| Crystal | Case | Theory | Remark | Result |
|---|---|---|---|---|
| reduced-density amorphous InGaZnO₄ (ρ = 5.24 g cm⁻³) | O atom (bonded to 2 In and 1 Ga; 3.78 Å from the defect) at interstitial H (charge -1; as H on metal; nearest metals Ga at 1.6 Å, In at 2.7 Å, Ga at 2.7 Å, Ga at 2.9 Å and Zn at 2.9 Å) | HSE06 on r2SCAN geometries | such values missed their lab check; a learned potential made the glass; usually not the lowest form at this charge | ¹⁷O quadrupole coupling constant (C_Q) 3.42 MHz |
| a-InGaO (In:Ga = 1:1) | O atom (bonded to 2 In and 2 Ga; 2.72 Å from the defect) at an O vacancy holding two H (charge 0; as two H on metals; the missing O was bonded to 1 In and 2 Ga; nearest metals Ga at 1.9 Å, Ga at 2.0 Å, In at 2.2 Å, In at 3.2 Å and Ga at 3.2 Å) | HSE06 on r2SCAN geometries | such values missed their lab check; a learned potential made the glass | ¹⁷O quadrupole coupling constant (C_Q) -1.71 MHz |
| amorphous oxide with a metal composition of In:Ga:Zn = 3:1:1 | O atom (of a hydroxyl; neighbours Zn at 2.01 Å (which has 4 O), In at 2.13 Å (6 O), In at 2.63 Å (5 O); H at 0.973 Å; 0.97 Å from the defect) at interstitial H (charge -1; as a hydroxyl; nearest metals In at 2.5 Å, Zn at 2.7 Å, In at 2.7 Å, In at 2.8 Å and In at 3.1 Å) | LAK on r2SCAN geometries | such values missed their lab check; a learned potential made the glass; it may ionize in a larger cell; metals trap two of the electrons, and in HSE06 such forms are almost never as stable as charge +1; includes a lasting rearrangement of the glass | ¹⁷O quadrupole coupling constant (C_Q) -6.96 MHz; EFG tensor asymmetry 0.68 |
| amorphous In-Ga-Zn oxide (In:Ga:Zn = 5:1:3) | O atom (bonded to 1 In, 1 Ga and 2 Zn at 1.90 to 2.35 Å), defect-free, quenched sample 1 | HSE06 on r2SCAN geometries | such values missed their lab check; a learned potential made the glass | ¹⁷O quadrupole coupling constant (C_Q) -2.03 MHz |
| amorphous In-Ga-Zn oxide (In:Ga:Zn = 3:1:2) | O atom (bonded to 2 In and 1 Zn; to 2 In and 2 Zn without the defect; 1.65 Å from the defect) at an O vacancy holding two H (charge +2; as one H on metal and a hydroxyl; the missing O was bonded to 2 In and 1 Ga; nearest metals In at 2.1 Å, In at 2.4 Å, Ga at 2.4 Å, Ga at 3.2 Å and Zn at 3.5 Å) | r²SCAN | such values missed their lab check; a learned potential made the glass; the sign means little, as η is near 1 | ¹⁷O quadrupole coupling constant (C_Q) 4.12 MHz; EFG tensor asymmetry 0.96 |
| amorphous oxide with a metal composition of In:Ga:Zn = 4:1:1 | O atom (bonded to 2 In, 1 Ga and 1 Zn; 2.36 Å from the defect) at interstitial H (charge -1; as H on metal; nearest metals In at 1.8 Å, In at 2.1 Å, Zn at 2.2 Å, Zn at 2.8 Å and Ga at 3.0 Å) | HSE06 on r2SCAN geometries | such values missed their lab check; a learned potential made the glass; the structure isn't a minimum in HSE06; usually not the lowest form at this charge | ¹⁷O quadrupole coupling constant (C_Q) -2.00 MHz |
| a-InZnO (In:Zn = 1:3) | O atom (bonded to 3 In and 1 Zn; 3.89 Å from the defect) at an O vacancy holding one H (charge +1; as H on metal; the missing O was bonded to 2 In and 2 Zn; nearest metals Zn at 1.8 Å, In at 2.2 Å, In at 2.4 Å, Zn at 2.6 Å and Zn at 3.0 Å) | r²SCAN | such values missed their lab check; a learned potential made the glass; the sign means little, as η is near 1 | ¹⁷O quadrupole coupling constant (C_Q) 1.78 MHz; EFG tensor asymmetry 0.98 |
| amorphous oxide with a metal composition of In:Ga:Zn = 2:2:1 | O atom (bonded to 3 In and 1 Zn at 2.06 to 2.29 Å), quenched, defect-free, sample ID 3 | r2SCAN with semicore states | such values missed their lab check; a learned potential made the glass | ¹⁷O quadrupole coupling constant (C_Q) 1.98 MHz |
| amorphous oxide with a metal composition of In:Ga:Zn = 2:1:1 | O atom (bonded to 3 In and 1 Zn; 3.26 Å from the defect) at an O vacancy (charge 0; the missing O was bonded to 3 In and 1 Zn; nearest metals Zn at 1.7 Å, In at 2.1 Å, In at 2.1 Å, In at 2.6 Å and In at 3.5 Å) | HSE06 on r2SCAN geometries | such values missed their lab check; a learned potential made the glass | ¹⁷O quadrupole coupling constant (C_Q) -3.51 MHz |
| amorphous oxide with a metal composition of In:Ga:Zn = 1:1:2 | O atom (bonded to 1 In, 1 Ga and 2 Zn; to 1 In, 1 Ga and 1 Zn without the defect; 3.98 Å from the defect) at interstitial H (charge -1; as a hydroxyl; nearest metals Zn at 2.3 Å, Zn at 2.4 Å, In at 2.5 Å, Zn at 2.8 Å and Zn at 3.1 Å) | HSE06 on r2SCAN geometries | such values missed their lab check; a learned potential made the glass; metals trap two of the electrons, and in HSE06 such forms are almost never as stable as charge +1 | ¹⁷O quadrupole coupling constant (C_Q) 2.45 MHz |
| amorphous In-Zn oxide (In:Zn = 1:5) | O atom (bonded to 1 In and 3 Zn at 1.96 to 2.22 Å), defect-free, quenched sample 1 | r2SCAN with semicore states | such values missed their lab check; a learned potential made the glass | ¹⁷O quadrupole coupling constant (C_Q) 1.33 MHz |
| Ga₂O₃ with an amorphous structure | O atom (bonded to 3 Ga; 3.84 Å from the defect) at interstitial H (charge -1; as a hydroxyl; nearest metals Ga at 2.2 Å, Ga at 2.7 Å, Ga at 3.0 Å, Ga at 3.2 Å and Ga at 3.3 Å) | HSE06 on r2SCAN geometries | such values missed their lab check; a learned potential made the glass; metals trap two of the electrons, and in HSE06 such forms are almost never as stable as charge +1; includes a lasting rearrangement of the glass | ¹⁷O quadrupole coupling constant (C_Q) 6.60 MHz |
| amorphous oxide with a metal composition of In:Ga:Zn = 2:1:3 | O atom (bonded to 2 In, 1 Ga and 1 Zn; 3.40 Å from the defect) at an O vacancy holding one H (charge -1; as H on metal; the missing O was bonded to 2 In and 1 Zn; nearest metals Zn at 1.8 Å, In at 2.1 Å, In at 2.3 Å, In at 3.3 Å and In at 3.4 Å) | r²SCAN | such values missed their lab check; a learned potential made the glass; metals trap two of the electrons, and in HSE06 such forms are almost never as stable as charge +1; includes a lasting rearrangement of the glass | ¹⁷O quadrupole coupling constant (C_Q) 3.99 MHz; EFG tensor asymmetry 0.50 |
| amorphous oxide with a metal composition of In:Ga:Zn = 1:1:4 | O atom (bonded to 2 Ga and 2 Zn; to 2 Ga and 1 Zn without the defect; 3.94 Å from the defect) at interstitial H (charge -1; as H on metal; nearest metals Zn at 1.6 Å, Zn at 1.9 Å, Zn at 2.6 Å, Zn at 2.8 Å and Zn at 2.9 Å) | r²SCAN | such values missed their lab check; a learned potential made the glass; usually not the lowest form at this charge; includes a lasting rearrangement of the glass | ¹⁷O quadrupole coupling constant (C_Q) 4.73 MHz; EFG tensor asymmetry 0.44 |
| a-InZnO (In:Zn = 5:1) | O atom (neighbours In at 2.15 Å (which has 5 O), In at 2.19 Å (5 O), In at 2.23 Å (5 O), In at 2.62 Å (5 O); 1.94 Å from the defect) at an O vacancy (charge 0; the missing O was bonded to 4 In; nearest metals In at 2.0 Å, In at 2.1 Å, In at 2.3 Å, In at 2.4 Å and In at 3.5 Å) | r²SCAN | such values missed their lab check; a learned potential made the glass; it may ionize in a larger cell | ¹⁷O quadrupole coupling constant (C_Q) -4.12 MHz; EFG tensor asymmetry 0.79 |
| amorphous oxide with a metal composition of In:Ga:Zn = 4:2:3 | O atom (bonded to 1 In, 1 Ga and 2 Zn; 2.93 Å from the defect) at an O vacancy (charge +2; the missing O was bonded to 2 In and 1 Ga; nearest metals In at 2.3 Å, In at 2.3 Å, Ga at 2.4 Å, Zn at 2.6 Å and Zn at 3.4 Å) | LAK on r2SCAN geometries | such values missed their lab check; a learned potential made the glass; the sign means little, as η is near 1 | ¹⁷O quadrupole coupling constant (C_Q) 3.57 MHz |